DFT results

## NbOBr2I (C2, monoclinic)
rev-vdW-DF2 results
remark: doubtful
effective mass of electrons: 3.83 m₀

## BiTe (Fm-3m)
vdW-DF3-opt2 results
near-Fermi-level density of states (DOS, window half-width ≈ 0.2 eV): 0.762 states/eV per atom
average Fermi velocity: 12.31 10⁵ m/s

## LaAu2GeSb (P4/nmm)
DFT (r2SCAN) results
near-Fermi-level density of states (DOS, window half-width ≈ 0.2 eV): 0.308 states/eV per atom

## TaV3Co4Ge4 (Pm)
MACE-MPA-0 (machine-learned potential) results
VRH shear modulus G: 69.70 GPa
aggregate Young's modulus Y (VRH): 187.2 GPa
isotropic Poisson ratio (VRH): 0.343
longitudinal wave velocity of the polycrystalline aggregate: 5.709 km/s
shear sound speed (polycrystalline): 2.789 km/s
Debye temperature from elastic constants: 393.9 K

## FePtPdNi (P2/m, monoclinic)
DFT (PBEsol) results
near-Fermi-level density of states (DOS, window half-width ≈ 0.2 eV): 0.995 states/eV per atom
average Fermi velocity: 3.017 10⁵ m/s
spin polarization P close to the Fermi level: -62.76 %
largest local magnetic moment (spin contribution): 3.026 μ_B

## Ta2Ag9Ni (P4/mmm, tetragonal)
HISS results
near-Fermi-level density of states (DOS, window half-width ≈ 0.4 eV): 0.352 states/eV per atom
spin polarization P close to the Fermi level: -8.77 %

## Cs2AgAuTe2 (P-6m2)
WC results
average volume per atom: 36.1 Å3/atom

## DyCo4Pb4Sn2 (I-42m, tetragonal)
DFT (PBE) results
average volume per atom: 20.6 Å3/atom

## Pt5AgSi (P4/mmm, tetragonal)
PET-OMat-S (machine-learned potential) results
second-order elastic constant C44: 54.64 GPa
isotropic Poisson ratio (VRH): 0.379
longitudinal wave velocity of the polycrystalline aggregate: 4.005 km/s
shear sound speed (polycrystalline): 1.767 km/s
Debye temperature from elastic constants: 235.9 K

## HfCoCu4 (F-43m, cubic)
hybrid DFT (HSE06) results
near-Fermi-level density of states (DOS, window half-width ≈ 0.2 eV): 0.407 states/eV per atom
spin polarization P close to the Fermi level: -16.26 %
largest local magnetic moment (spin contribution): 2.009 μ_B

## CBrN (P4/nmm, tetragonal), at 0.5 GPa
DD-PBE0 results
theoretical energy band gap: 8.45 eV

## C8H12N4 (P-1, triclinic), -2.4% uniaxial strain along [001]
r²SCAN+D3(BJ) results
remark: doubtful
mh* (harmonic average over directions): 7.758 m₀

## CaSnN2 (P4/nmm)
DFT (LDA) results
E_f: -0.56 eV atom⁻¹

## VPdCoNi (Pmmm, orthorhombic)
DFT (r2SCAN) results
average volume per atom: 11.9 Å3/atom

## La6Sb3PSe2 (C2/m, monoclinic)
DFT (PBEsol) results
Debye temperature from elastic constants: 253.4 K

## ordered Zr0.5Ti0.5Se2 (P2/m, monoclinic)
revTPSS results
remark: doubtful: it includes the strain energy of another functional's geometry
E_f: -1.27 eV atom⁻¹

## ordered Ga0.5Al0.5P0.5As0.5 (Pmm2, orthorhombic), +0.75% biaxial strain in the (100) plane
GFN1-xTB (tight binding) results
strain energy per atom: 1.001 meV per atom
mean in-plane normal stress in the tension-positive convention: 0.942 GPa

## MnHgF2 (C2/m, monoclinic), +3% biaxial strain in the (001) plane
MGGAC results
largest local magnetic moment (spin contribution): 4.647 μ_B

## Pd5PbAs (P4/mmm, tetragonal)
DFT (r2SCAN) results
reflectance (589 nm): 62.98 %
real refractive index (589 nm): 2.783
589 nm extinction coefficient: 3.970
real refractive index (193 nm): 1.557
193 nm extinction coefficient: 1.738

## Mg7Zn (P-6m2), -0.5% uniaxial strain along [1-100]
rVV10 results
remark: doubtful
near-Fermi-level density of states (DOS, window half-width ≈ 0.2 eV): 0.342 states/eV per atom

## Sb2SeO6 (Ccce, orthorhombic)
hybrid DFT (HSE06) results
strong-absorption onset (α = 10 μm⁻¹): 4.138 eV
reflectance (589 nm): 15.71 %
real refractive index (589 nm): 2.313
589 nm extinction coefficient: 0.000
real refractive index (193 nm): 2.706
193 nm extinction coefficient: 1.138

## CrRhPd6 (P4/mmm, tetragonal)
DFT (PBEsol) results
remark: doubtful
second-order elastic constant C33: 258.3 GPa
second-order elastic constant C44: 110.3 GPa
largest local magnetic moment (spin contribution): 2.805 μ_B
isotropic Poisson ratio (VRH): 0.332
longitudinal wave velocity of the polycrystalline aggregate: 5.163 km/s
shear sound speed (polycrystalline): 2.590 km/s

## Bi2TeSeS (C2/m, monoclinic)
PBEsol+D3(BJ) results
E_f: -0.44 eV atom⁻¹

## KB3S5 (P1)
PET-OMat-S (machine-learned potential) results
average volume per atom: 21.9 Å3/atom